First-principles data

Crystal; System; Method; Remark; Result
CH3NCH2* → CH2NCH2* + H* on Cu(111); -; r²SCAN+rVV10//rev-vdW-DF2; not checked against measurements; reaction energy (each species adsorbed separately) 0.35 eV
amorphous SiO2 with 4.1 OH/nm²; reaction OH* + HexSH → C6H13S* + H2O (HexSH = hexanethiol), 1.45 nm² periodic slab model; r²SCAN+rVV10; "not checked against measurements; one patch of a glass that a learned potential made; the slab has a lower form"; "reaction energy (from the separated reactants to the adsorbed products) -0.04 eV; reaction energy (from the separated reactants to the separated products) 0.34 eV; reaction energy (from the separated reactants to the separated products, with the surface annealed) 0.23 eV; desorption energy of the gaseous product 0.38 eV"
CH2CHC(O)CHCHC* → CH2CHC(O)CHCC* + H* on Rh(211); -; RPBE//rev-vdW-DF2; not checked against measurements; reaction energy (each species adsorbed separately) 0.15 eV
splitting of cyclo[CH(SiI)CHCHCHCH]* into cyclopentadienyl* and SiI* on C54-type TiSi2(111) with Si termination; -; optB88-vdW//rev-vdW-DF2; "not checked against measurements; the surface itself rearranges"; reaction energy (each species adsorbed separately) -0.17 eV
clean Mo(110); "reaction Et2S → C4H9S* + H* (by C-H scission; Et2S = diethyl sulfide), 1.12 nm² periodic slab model"; RPBE//r²SCAN+rVV10; not checked against measurements; reaction energy (from the separated reactants to the adsorbed products, with the surface annealed) -1.15 eV
reaction CuH* + H* → Cu* + H2* on Al-terminated θ-CuAl2(001); -; rev-vdW-DF2; "this method puts whole depositions too far uphill; the surface itself rearranges"; reaction energy (each species adsorbed separately) 0.37 eV
reaction Ir(hfac)(CO)* → Ir(hfac)* + CO* on Ir(211); hfac: hexafluoroacetylacetonate; RPBE//rev-vdW-DF2; this method puts whole depositions too far uphill; reaction energy (each species adsorbed separately) -0.75 eV
breakdown of Ru(CH3)(CO)2 already adsorbed on ruthenium (0001) into Ru(CO)2* and CH3*; -; rev-vdW-DF2; this method puts whole depositions too far uphill; reaction energy (each species adsorbed separately) -0.40 eV